{"formula": "B1 calcium oxide", "case": "La dopant on a Ca site (La(Ca))", "xc": "r2SCAN with HSE06 band edges", "remark": "further charges may be stable", "ε(+1/0) − E_v [eV]": 5.27, "E_c − ε(+1/0) [eV]": 0.04}